Calculated properties

Calculations on Cd2MnNbO6 in No. 5 with r2SCANh (remark: not the ground state) yield a maximum local spin moment of 3.465 μB.
With PBEsol, we obtain for lead replacing antimony in EuCuSb in No. 194 (1 in every 8 substituted) (remark: doubtful) a mean density of states in a window of roughly ±0.4 eV centred on E_F of 2.574 states/eV per atom.